Computed values

Calculations on neutral hydrogen at an interstitial site in Mn₆N (space group C2/m, #12) (28-atom supercell) with LDA yield a density of electronic states g(E) within roughly 0.4 eV on either side of the Fermi level of 1.127 states/eV per atom.
With GGA-PBEsol, we obtain for LaAuAlGa₅ (space group P4mm, #99) a density of electronic states g(E) within roughly 0.4 eV on either side of the Fermi level of 0.285 states/eV per atom and a mixing energy relative to LaAuGa₆ and LaAuAl₆ in the P4/mmm structure of 26.18 meV per atom.
Calculations on a lanthanum atom occupying a calcium lattice site (next to 8 Ag) in Ca₃Ag₂Ga (space group P4/mmm, #123) (16.7% La substitution) with GGA-PBEsol yield a density of electronic states g(E) within roughly 0.4 eV on either side of the Fermi level of 0.645 states/eV per atom.
With r²SCAN, we obtain for a neutral platinum monovacancy (12-fold site) in Ba₂CaPt₇B₂ (space group C2/m, #12) (36-atom supercell) a density of electronic states g(E) within roughly 0.4 eV on either side of the Fermi level of 0.251 states/eV per atom.
Calculations on a neutral silicon monovacancy (site 2 of 3) in La₂Rh₃ZnSi₄ (space group P4̄m2, #115) (40-atom supercell) with r²SCAN yield a density of electronic states g(E) within roughly 0.4 eV on either side of the Fermi level of 0.602 states/eV per atom.
With GGA-PBEsol, we obtain for Lu substituting for Sc (12-fold site) in Sc6MoAs2 (space group P-62m) (1 in 18) a density of electronic states g(E) within roughly 0.4 eV on either side of the Fermi level of 0.797 states/eV per atom.
With HISS, we obtain for a carbon atom occupying a nitrogen lattice site in In₅N₂As₃ (space group Cm, #8) (1-in-6 replacement) a density of electronic states g(E) within roughly 0.4 eV on either side of the Fermi level of 0.116 states/eV per atom.
Calculations on a copper atom occupying a hafnium lattice site in dihafnium sulfide (space group P6₃/mmc, #194) (1-in-16 replacement) with r²SCAN+SOC yield a density of electronic states g(E) within roughly 0.4 eV on either side of the Fermi level of 0.347 states/eV per atom.